crystal	case	functional	remark	deformation energy of the surface [eV]	deformation energy of the adsorbate [eV]	interaction energy of the deformed adsorbate and surface [eV]	nonlocal dispersion term of the adsorption energy [eV]
ZrCp(NMe2)3 adsorbed on amorphous SiO2 with 4.1 OH per nm²	coverage 0.69 × 10¹⁴ cm⁻², molecular state	r2SCAN+rVV10	one small patch, and a learned potential made the glass; the surface is metastable, as it has a lower form; at best metastable, as a reacted form is lower in r2SCAN+rVV10	0.43	0.28	-2.08	-0.60